Calculated properties

Crystal & Case & Functional & Remark & Activation barrier from the adsorbed reactant [eV] & Energy of the transition state relative to the gas-phase reactant [eV] \\
\hline
the reaction NH3* → NH2* + H* on Ru(10-15) & - & r²SCAN+rVV10//rev-vdW-DF2 & the same calculation in rev-vdW-DF2 missed its lab check & 0.86 & -0.62 \\
the reaction MoH2Cp2* → MoH2(Cp)* + (Cp)* on Mo(110) precovered with 6.8 O per nm² & 1.75 nm² cell & optB88-vdW//rev-vdW-DF2 & the same calculation in rev-vdW-DF2 missed its lab check on clean surfaces' barriers & 0.11 & -2.78 \\